transition-state theory on optB88-vdW//r²SCAN+rVV10 predicts that bis(cyclopentadienyl)dimethylhafnium adsorbed on non-crystalline Al2O3 with 7.2 surface OH groups per square nanometer (surface cell area 1.11 nm², p = 10 Pa) (remark: not checked against measurements; includes a surface proton's move; one patch of a glass that a learned potential made; the slab has a lower form) has a log10(θ) at adsorption-desorption equilibrium for the intact molecule, 250 °C, reactions ignored of -6.4. transition-state theory on rev-vdW-DF2//r²SCAN+rVV10 predicts that tetrakis(dimethylamido)titanium adsorbed on methylated amorphous SiO2 with 2.8 Si-CH3/nm² and 1.4 OH/nm² (model of SiOCH) (surface cell area 1.45 nm², p = 10 Pa) (remark: not checked against measurements; one patch of a glass that a learned potential made; the slab may have a lower form) has a log10(θ) at adsorption-desorption equilibrium for the intact molecule, 250 °C, reactions ignored of -7.7. transition-state theory on rev-vdW-DF2//r²SCAN+rVV10 predicts that tetrakis(dimethylamido)hafnium adsorbed on a full inhibitor layer of butylphosphonic acid (bound by BuPO3H2 → PC4H10O3* + ½ H2; 5.9 per nm²), less one molecule per cell, on clean molybdenum (110) surface (surface cell area 1.54 nm², p = 10 Pa) (remark: not checked against measurements; the reference layer relaxed to a lower form; with estimated vibrations) has a log10(θ) at adsorption-desorption equilibrium for the intact molecule, 250 °C, reactions ignored of -11.4. transition-state theory on r²SCAN+rVV10 gives tricarbonyl(trimethylenemethane)ruthenium adsorbed on amorphous Si3N4 with 4.3 F and 4.3 NH per nm² (1.16 nm² cell, gas at 10 Pa) (remark: not checked against measurements; one patch of a glass that a learned potential made; the slab has a lower form) a log10(θ) at adsorption-desorption equilibrium for the intact molecule, 250 °C, reactions ignored of -7.5. transition-state theory on r²SCAN+rVV10 predicts that (dimethylamino)dimethyl(octyl)silane adsorbed on clean copper (111) surface (surface cell area 1.48 nm², p = 10 Pa) (remark: crowded by its periodic images) has a log10(θ) at adsorption-desorption equilibrium for the intact molecule, 250 °C, reactions ignored of 0.0. transition-state theory on ωB97M-V//r²SCAN+rVV10 gives tetraisopropoxohafnium adsorbed on AlN(0001), with NH2 on three in four of the top Al atoms and NH3 on the rest (1.00 nm² cell, gas at 10 Pa) (remark: not checked against measurements; crowded by its periodic images; the polar slab has an unscreened field) a log10(θ) at adsorption-desorption equilibrium for the intact molecule, 250 °C, reactions ignored of -2.5. transition-state theory on rev-vdW-DF2//r²SCAN+rVV10 gives HfCl4 adsorbed on a full inhibitor layer of bis(dimethylamino)dimethylsilane (bound by SiMe2(NMe2)2 → SiC4H12N* + C2H6N*; 1.3 per nm²), less one molecule per cell, on bare W(110) (1.48 nm² cell, gas at 10 Pa) (remark: not checked against measurements; with estimated vibrations) a log10(θ) at adsorption-desorption equilibrium for the intact molecule, 250 °C, reactions ignored of 0.0. transition-state theory on optB88-vdW//r²SCAN+rVV10 gives RuO4 adsorbed on a full inhibitor layer of benzotriazole (bound by benzotriazole → C6H5N3*; 1.9 per nm²) on clean ruthenium (0001) surface (surface cell area 1.57 nm², p = 10 Pa) (remark: not checked against measurements; with estimated vibrations) a log10(θ) at adsorption-desorption equilibrium for the intact molecule, 250 °C, reactions ignored of 0.0. transition-state theory on optB88-vdW//r²SCAN+rVV10 predicts that MoOCl4 adsorbed on a full inhibitor layer of butanethiol (bound by BuSH → C4H9S* + ½ H2; 5.6 per nm²) on TiN(100) (clean surface) (surface cell area 1.78 nm², p = 10 Pa) (remark: not checked against measurements; its electronic state is in doubt; the adsorbed precursor is ionized, so this holds only at about one per cell; the reference layer relaxed to a lower form; with estimated vibrations) has a log10(θ) at adsorption-desorption equilibrium for the intact molecule, 400 °C, reactions ignored of -4.6. transition-state theory on optB88-vdW//r²SCAN+rVV10 predicts that tetrakis(dimethylamido)hafnium adsorbed on a full inhibitor layer of 3-hexyne (bound by hexyne + H* → C6H11*; 2.7 per nm²) on non-crystalline TiO2 with 4.1 surface OH groups per square nanometer (surface cell area 1.46 nm², p = 10 Pa) (remark: not checked against measurements; one patch of a glass that a learned potential made; with estimated vibrations) has a log10(θ) at adsorption-desorption equilibrium for the intact molecule, 250 °C, reactions ignored of -7.0. transition-state theory on r²SCAN+rVV10 predicts that AsH3 adsorbed on amorphous HfO2 with 6.7 OH per nm² (1.19 nm² cell, gas at 10 Pa) (remark: not checked against measurements; one patch of a glass that a learned potential made) has a log10(θ) at adsorption-desorption equilibrium for the intact molecule, 250 °C, reactions ignored of -6.3. transition-state theory on rev-vdW-DF2//r²SCAN+rVV10 predicts that aniline adsorbed on native oxide of tungsten, modeled as amorphous WO3 with 4.1 OH per nm² (surface cell area 1.46 nm², p = 10 Pa) (remark: not checked against measurements; one patch of a glass that a learned potential made) has a log10(θ) at adsorption-desorption equilibrium for the intact molecule, 250 °C, reactions ignored of -4.8. transition-state theory on r²SCAN+rVV10 gives bis(cyclopentadienyl)cobalt adsorbed on a full inhibitor layer of acetylacetone (enol) (bound by Hacac → C5H7O2* + ½ H2; 2.7 per nm²) on clean cobalt (0001) surface (surface cell area 1.47 nm², p = 10 Pa) (remark: not checked against measurements; with estimated vibrations) a log10(θ) at adsorption-desorption equilibrium for the intact molecule, 250 °C, reactions ignored of -7.3. transition-state theory on optB88-vdW//r²SCAN+rVV10 predicts that tetrakis(dimethylamido)hafnium adsorbed on hydroxylated monoclinic ZrO2(-111), with 4.5 bridging OH per nm² (1.33 nm² cell, gas at 10 Pa) (remark: not checked against measurements; includes a rearrangement of the surface) has a log10(θ) at adsorption-desorption equilibrium for the intact molecule, 250 °C, reactions ignored of 0.0. transition-state theory on rev-vdW-DF2//r²SCAN+rVV10 predicts that GeH4 adsorbed on clean p(2×2)-reconstructed Si(100) surface with asymmetric dimers (surface cell area 1.18 nm², p = 10 Pa) (remark: this method missed its lab check on desorption) has a log10(θ) at adsorption-desorption equilibrium for the intact molecule, 250 °C, reactions ignored of -7.1. transition-state theory on HSE06-D3(BJ)//r²SCAN+rVV10 predicts that AsH3 adsorbed on Si0.5Ge0.5(100)(2×1) at 1 ML Cl coverage (one Cl on each dimer atom) (surface cell area 1.22 nm², p = 10 Pa) (remark: not checked against measurements; one random arrangement of the alloy) has a log10(θ) at adsorption-desorption equilibrium for the intact molecule, 250 °C, reactions ignored of -8.4. transition-state theory on r²SCAN+rVV10 predicts that MoO2Cl2 adsorbed on a full inhibitor layer of 3-hexyne (bound by hexyne + H* → C6H11*; 2.7 per nm²) on amorphous MoO3 with 4.1 OH per nm² (a model of molybdenum's native oxide) (1.46 nm² cell, gas at 10 Pa) (remark: not checked against measurements; one patch of a glass that a learned potential made; with estimated vibrations) has a log10(θ) at adsorption-desorption equilibrium for the intact molecule, 400 °C, reactions ignored of -8.9.